First-principles data

DFT-LDA predicts that polar orthorhombic (Pca21) HfO2 with Sc on 3.12% of the cation sites and V on 3.12% of the cation sites (stress-free, one quasi-random Hf30ScVO64 cell, uniform polarization reversal with oxygen crossing the cation planes, through Pbcm) (remark: not checked against measurements) has a ΔE_sw (switching barrier) of 152.2 meV per formula unit, an energy offset of the reversed-polarization state from the starting state, without dopant migration of -0.6 meV per formula unit and a spontaneous polarisation along c, taken as half the switched charge of 69.9 μC/cm².

r2SCAN meta-GGA gives Nd-doped polar orthorhombic HfO2 (Pca2₁) with Nd on 6.25% of cation sites and charge-compensating vacancies on 1.56% of O sites ((111) film, ε_xx = ε_yy = 0%, single SQS cell (Hf30Nd2O63), lowest unconstrained switching pathway found, 32 f.u. switched) (remark: not checked against measurements) a ΔE_sw (switching barrier) of 53.1 meV per formula unit.

r2SCAN+rVV10 gives wurtzite AlN with Ca on 8.33% of the cation sites and Ti on 8.33% of the cation sites ((0001) film at +3% biaxial strain, one quasi-random Al40Ca4Ti4N48 cell, lowest unconstrained path found for polarization reversal in 48 formula units) (remark: not checked against measurements) a ΔE_sw (switching barrier) of 60.8 meV per formula unit.

r2SCAN+rVV10 gives wurtzite AlN with In on 12.5% of the cation sites and La on 12.5% of the cation sites (stress-free, one quasi-random Al36In6La6N48 cell, lowest unconstrained path found for polarization reversal in 48 formula units) (remark: not checked against measurements) a ΔE_sw (switching barrier) of 46.7 meV per formula unit.